formula	symmetry	method	result
tetragonal Y2AgO4	I4/mmm, #139	DFT-r2SCAN	absorption of a small sphere in water (400 to 700 nm) 3.4 μm²/μm³; absorption of a small sphere in water (700 to 1350 nm) 33 μm²/μm³
hexagonal Ca2Ir7Al12	P-6, #174	DFT-r2SCAN	permittivity at 633 nm (ε1) -0.33; permittivity at 633 nm (ε2) 15